First-principles data

Task: estimate the r2SCAN+rVV10 result for the reaction (O)2Ta(NMe2)3* + H2O → (O)2Ta(NMe2)2(OH)* + HNMe2 (co-reactant's ligand exchange; following O-H* + Ta(NMe2)5 → O-Ta(NMe2)4* + HNMe2 and then O-H* + O-Ta(NMe2)4* → (O)2Ta(NMe2)3* + HNMe2; the grafted Ta is bonded to two O of the surface) on a-SiO₂ (4.1 OH/nm²) (in-plane supercell area of 1.45 nm²) (remark: one patch of a glass that a learned potential made).
Answer: length of the new Ta-O bond in the product 1.92 Å